compound, case, method, number of vacant B sites left, number of vacant N sites left, "number of atoms left out of place (interstitial, shifted or on another element's site)", number of atoms that took a like atom's site, final distance of the struck atom from its site [Å]
BN, "recoiling B atom, hexagonal BN structure, bonded to 3 N, 192-atom cell at 0 K, at r2SCAN+rVV10's lattice, kicked about 3° off [11-20], 33° from pointing at a bonded neighbour, on a line that passes 0.1 Å from the B atom 2.5 Å ahead, one trajectory after a recoil of 81 eV", r2SCAN molecular dynamics, 0.00, 1, 1, 0.00, 0.0